DFT results

ZrNiGe(001) in Pnma, slab thickness = 10.9 Å by r²SCAN+rVV10 -> WF 3.5 eV
NiAl<sub>5</sub>(10-10) in P-3m1, slab thickness = 4.9 Å by MS0 -> WF 4.1 eV
Ni<sub>3</sub>Sb(100) in I4/mmm, slab thickness = 5.5 Å by HISS -> WF 4.7 eV
NbPdGa in I4mm, (110) surface, 8.2 Å film by DFT (r2SCAN) -> WF 4.3 eV
NiCu<sub>4</sub>(101) in I4/mmm, slab thickness = 5.0 Å by HISS -> WF 4.5 eV
ScAgCuIn(110) in F-43m, slab thickness = 13.8 Å by DFT (PBEsol) -> WF 4.1 eV
HfAuAg, film with its surfaces parallel to the (110) planes, thickness ~8 Å, Hg replacing the outermost Ag atoms by HISS -> WF 4.6 eV
TiNbAu(100) in P4/nmm, slab thickness = 8.3 Å by r²SCAN+SOC -> WF 3.8 eV